Simulation summary

Calculations on Sb3InTe6 (space group R-3m) (R-3m order with 17% unlike pairs) with N12 yield a density of electronic states g(E) within roughly 0.4 eV on either side of the Fermi level of 0.195 states/eV per atom.
With r2SCAN, we obtain for Zn7Cu (space group Fmmm) (-3% isotropic strain within the (010) plane) an atomic volume of 13.3 Å³/atom.